{"formula": "Ba3MgO4", "sg": "Pmmm, orthorhombic", "xc": "rigid-ion Morse (force field)", "remark": "without LO-TO splitting", "highest Γ-point phonon frequency [cm-1]": 504}
{"formula": "Y4Pb7Ge", "sg": "Cm", "xc": "DFT-PBEsol", "bulk modulus [GPa]": 61}
{"formula": "CsCuSe", "sg": "Cmcm, orthorhombic", "case": "uniaxial [100] strain of -1.2%", "xc": "optPBE-vdW", "E_strain [meV per atom]": 0.282, "uniaxial stress (+ tensile, − compressive) [GPa]": -0.184}
{"formula": "ScZn2SbS5O", "sg": "P1, triclinic", "xc": "hybrid DFT (HSE06)", "calculated energy band gap [eV]": 1.13}
{"formula": "CsCo2P2", "sg": "I4/mmm", "xc": "BLYP", "remark": "without LO-TO splitting", "highest Γ-point phonon frequency [cm-1]": 353}
{"formula": "MgAgPdAu", "sg": "Pmmm, orthorhombic", "xc": "hybrid DFT (HSE06)", "frequency of the lowest Γ-point optical mode (negative values denote imaginary frequencies) [cm-1]": 99.45}
{"formula": "Ta5WN6", "sg": "P-6", "xc": "DFT (r2SCAN)", "electronic density of states near the Fermi level (within about 0.4 eV) [states/eV per atom]": 0.264}
{"formula": "Ba2Ag2SeTeF2", "sg": "P4mm", "xc": "PBEsol+D3(BJ)", "hole effective mass (harmonic mean over directions) [m₀]": 0.475}